DFT results

formula, case, method, intrinsic atomic orbital (IAO) charge of the Co atom [e], intrinsic atomic orbital charge on the L-histidinate ligand [e], IAO group charge averaged over the water ligands [e], max q_IAO(H) [e], N_α − N_β on Co
[Co(C6H8N3O2)(H2O)3]+ in aqueous media, "octahedral, quartet, ligand bound by 1 amine N, 1 carboxyl O and 1 ring N, protonated at ring N; ligand, in any protonation state: L-histidinate", ωB97M-V/SMD//B3LYP-D4 with no outer waters, 1.38, -0.63, 0.08, 0.433, 2.77